{"compound": "I41/amd Zr9S2(001) on I-42d AgInTe2(001)", "method": "r2SCAN+rVV10", "smallest cross-interface atomic separation [Å]": 2.73, "dipole-induced potential shift at the interface [eV]": -1.98}
{"compound": "P63/mmc Hf(0001) on P-3m1 BaMg2Sb2(0001)", "method": "r2SCAN+rVV10", "smallest cross-interface atomic separation [Å]": 2.85, "dipole-induced potential shift at the interface [eV]": 1.40}